With HSE06 on r²SCAN geometries, we obtain for an O atom (bonded to 3 Ga; 3.92 Å from the defect) at interstitial H (charge +1; as a hydroxyl; nearest metals Ga at 2.4 Å, Ga at 2.5 Å, In at 2.7 Å, Ga at 2.8 Å and Ga at 3.0 Å) in amorphous In-Ga mixed oxide with a molar In-to-Ga ratio of 1:5 (remark: such values missed their lab check; a learned potential made the glass) a quadrupole coupling C_Q of ¹⁷O of 6.12 MHz.
Calculations on a magnesium atom occupying a hafnium lattice site in monoclinic HfO$_2$ (charge -2, atom: O with 2 Hf at 1.99 to 2.07 Å and 1 Mg at 2.07 Å, 2.1 Å from the defect) with HSE06 ΔSCF on r²SCAN geometries (remark: such values missed their lab check) yield a core-level O 1s binding-energy shift (relative to the same site in the perfect crystal) of -1.01 eV and a core-level O 1s binding-energy shift (relative to the mean over O's sites in the perfect crystal) of -1.27 eV.
Calculations on a lone Ir atom adsorbed on Rh(111) with both in-plane lattice constants expanded by 1.5% with DFT (PBEsol) (remark: functionals disagree on its spin) yield a distance to the nearest Rh atom (at its lowest site) of 2.38 Å, a height above the clean surface's outermost atom (at its lowest site) of 1.63 Å, a Bader charge (at its lowest site) of -0.12 e, a magnitude of its Hirshfeld spin moment (at its lowest site) of 0.00 μB and an energy in the hcp hollow less that in the fcc hollow of -0.156 eV.
Calculations on a Mg atom (bonded to 2 C, and to 2 O of the surface) of intact adsorbed MgCp2 on bare non-crystalline InGaZnO$_4$ (adsorption density 0.86 nm⁻²) with r²SCAN+rVV10 (remark: one small patch, and a learned potential made the glass; partly dissociated, with a bond stretched by over 18%; at best metastable, as a reacted form is lower) yield a shortest bond length Mg-C of 2.28 Å, a longest bond length Mg-C of 2.40 Å, a shortest bond length Mg-O (to the surface) of 1.93 Å, a longest bond length Mg-O (to the surface) of 1.99 Å and a height above the adsorbate-free surface's top heavy atom of 0.2 Å.
Calculations on the reaction CH3* + H* → CH4(g) (recombinative desorption) at the two atoms of one dimer (Ge-CH3 and Ge-H) on otherwise H-passivated Ge(001)-2×1 surface (2.56 nm² surface cell) with transition-state theory on HSE06-D3(BJ)//r²SCAN+rVV10 (remark: r2SCAN+rVV10 missed its lab check on barriers) yield a log10 of the rate constant of crossing the barrier in s⁻¹ (300 °C) of -7.3, a log10 of the rate constant of crossing the barrier in s⁻¹ (400 °C) of -4.2 and a log10 of the rate constant of crossing the barrier in s⁻¹ (500 °C) of -1.9.
Calculations on the aqueous cleavage of the In-Sb bond of InCl2(H2O)-SbH2 (a cluster model of InSb) by HBr (3 further explicit waters, etchant at 1 mol/L, its parts already together, a path on which the metal first binds the new group) with ωB97M-V/SMD//B3LYP-D4 (remark: this method missed its lab check; the metal has fewer neighbors than in many solids, so may react far more easily than its film; the metal may hold too few waters; ωB97M-V's barriers on metals are below measured ones) yield a gas-phase electronic part of the Gibbs energy barrier at 25 °C of 109.9 kJ/mol, a continuum solvation part of the Gibbs energy barrier at 25 °C of -16.0 kJ/mol, a zero-point part of the Gibbs energy barrier at 25 °C of -14.2 kJ/mol, a thermal enthalpy part of the Gibbs energy barrier at 25 °C of -0.4 kJ/mol and an entropic (-TΔS) part of the Gibbs energy barrier at 25 °C of 1.9 kJ/mol.
With DFT (PBEsol), we obtain for a suspended (100)-oriented film, 0.39 nm in thickness, of cubic Pt [Fm$\bar{3}$m] (at 300 K, for charge transport in the [011] direction in a slab of 2 atomic planes) (remark: not checked against measurements) a ballistic conductance per width of 8.41 G₀/nm, a ballistic conductance per cross-sectional area of 1.66 ×10¹⁵ S/m², a ratio to the bulk's ballistic conductance per area of 0.778 and a ratio to the bulk's conductivity (at the same constant relaxation time) of 0.578.
Calculations on the (021) twin boundary in m-ZrO$_2$ with DFT (r2SCAN) (remark: a lower structure may exist; may depend on the cell's size) yield a shortest O-O distance of 2.44 Å, a shortest O-Zr distance of 1.88 Å and a shortest Zr-Zr distance of 3.19 Å.
With r²SCAN with semicore states, we obtain for a Ga atom (bonded to 4 O at 1.81 to 1.88 Å) in amorphous phase of In-Ga-Zn-O with 5:1:6 cation stoichiometry (pristine, quenched model 2) (remark: such values missed their lab check; a learned potential made the glass) a quadrupole coupling C_Q of ⁷¹Ga of -25.5 MHz.
With r²SCAN+rVV10, we obtain for one CO molecule in organosilicate glass (SiCOH) with one methyl group to three Si (modelled as Si30C10O55H30) (at one cell's bottleneck, centred 1.78 Å from the nearest atom of the undisturbed glass, closest contact O to H 2.46 Å, at the transition state) (remark: the glass is a bond-switching model; the gas only turns or shifts at the saddle; the top is approximate, as no saddle converged) a Bader charge of the molecule of -0.01 e, a bond length in the molecule of 1.137 Å, a largest displacement of an atom of the glass of 1.56 Å and a strain energy of the glass of 0.11 eV.
Calculations on gaseous RuCp(allyl)(CO) (name: (allyl)(carbonyl)(cyclopentadienyl)ruthenium) with binary-encounter-Bethe (BEB) theory on Hartree-Fock orbitals with an ωB97M-V threshold (remark: not checked against measurements; Hartree-Fock's electronic state may differ from DFT's) yield a peak total electron-impact ionization cross section of 25.6 Å² and an electron energy at the peak of the ionization cross section of 78 eV.
With one-shot HSE06 on r²SCAN+rVV10 orbitals and geometries, we obtain for a self-supporting (101)-cut sheet of tetragonal anatase (I41/amd) TiO$_2$ made up of 4 layers of cations (2×1 supercell, 1 NH$_3$ adsorbed on each surface per 39 Å² cell) (remark: not checked against measurements; sensitive to the arrangement of H; one-shot gaps come out too wide in this compound; the k-mesh can miss a band edge) an electron affinity (face with the higher vacuum level) of 2.24 eV, an electron affinity (face with the lower vacuum level) of 2.20 eV and a theoretical band gap (counting any surface states) of 4.22 eV.